Crystal; Method; Remark; Breaking Si-Br bond distance at the TS [Å]; Transition-state imaginary-mode wavenumber with immobile slab atoms, sign dropped [cm^-1]; net atomic Bader charges summed over the adsorbate in the transition state [e]; ZPE correction to the forward barrier [eV]
bond scission of adsorbed SiH2Br2 that gives SiH2Br* and Br* on molybdenum (321); rev-vdW-DF2; "it probably has a faster way to split; the saddle is mainly another motion than the bond's breaking; further bonds break past the saddle"; 2.31; 17; -0.17; -0.03